compound	symmetry	system	theory	remark	CBM effective mass [m0]
In3Ga2P3As2	R3m	-	r2SCAN+D3(BJ)	-	0.07
ordered Sc0.5In0.5N	P4/mmm	-	PBE	-	0.09
Mg3Cd3S3Te2Se	P31m	-	LDA	-	0.14
HfSSe	P2/m	ultrathin sheet, 1-layer slab	LDA	-	0.32
La8O8TeSSe2	C2/m	-	PBE	doubtful	0.95
Sb2O2BrI	P4mm	sheet, 1 layer	LDA	-	0.22
BaSr2TiMoO8	R3m	-	PBE	doubtful	3.67
ordered HfSi1.5Ge0.5N4	Cm	-	PBE	-	0.36